| formula | symmetry | functional | remark | top zone-centre optical mode [1/cm] |
|---|---|---|---|---|
| Ba2 O12 Ti3 Zr2 | R-3, rhombohedral | SevenNet-l3i5+D3(BJ) (machine-learned potential) | without LO-TO splitting | 729 |